Computed values

Na2PdP2O7 (C2/c)
functional: r2SCAN+rVV10
volumetric mass density: 3.58 g/cm^3
E_coh per atom: 4.95 eV per atom

hematite (Fe2O3)
functional: r2SCAN+U
volumetric mass density: 5.23 g/cm^3
E_hull (compound itself excluded from the hull): -110 meV per atom
lab value: density 5.24 g/cm³ (α, mineral)

inverse spinel Mg2SnO4 (Imma)
functional: r2SCAN meta-GGA
mass of O2 liberated in step 1 per unit mass of starting material: 13.8 %

B3 MgSe(110) surface
functional: r2SCAN+rVV10
ionization energy: 6.47 eV

Lu2V2O7 (P-1)
functional: r2SCAN+U
volume: 13.9 Å³ per atom

CaPdSb (Pnma)
functional: r2SCAN+rVV10
net magnetization: 0.00 Bohr magnetons per atom

BaCrF7 (P21/c)
functional: r2SCAN+U
enthalpy of formation: -2.96 eV per atom

La4Mg3Ni2 (P2/m)
functional: r2SCAN meta-GGA
enthalpy of formation: -0.20 eV per atom

La8Ge5Se (I-4)
functional: r2SCAN meta-GGA
net magnetization: 0.00 Bohr magnetons per atom

Mn3Os5 (Cmmm)
functional: r2SCAN meta-GGA
calculated VBM–CBM gap: 0.00 eV

BaSe2S (P-421m)
functional: diffusion Monte Carlo on cohesion (with LDA's fixed nodes)
E_coh (DMC): 3.72 eV per atom

CsCl-type ThBi
functional: r2SCAN meta-GGA
remark: the magnetic order is undecided
net magnetization: 0.39 Bohr magnetons per atom

MnCoB3 (Cmcm)
functional: r2SCAN meta-GGA
volume: 7.7 Å³ per atom

Mn3WO6 (R-3)
functional: PBEsol+DMFT at 600 K
percentage of magnetic-ion-derived states at the poorer edge of the DMFT gap Eg, reported as 0 if Eg is zero or set by a wide band: 1 %

Cu2ZnSnTe2Se2 (C2)
functional: r2SCAN+rVV10
Debye average elastic wave velocity (vm): 2.28 km/s
longitudinal sound velocity along the fastest direction: 4.24 km/s
lowest elastic wave velocity along any direction: 1.61 km/s
acoustic impedance Z (polycrystal): 23.5 MRayl
amorphous limit of the lattice thermal conductivity at room temperature from the Cahill model: 0.50 W/m·K

Zr3C2Bi (P63/mmc)
functional: r2SCAN meta-GGA
volume: 16.8 Å³ per atom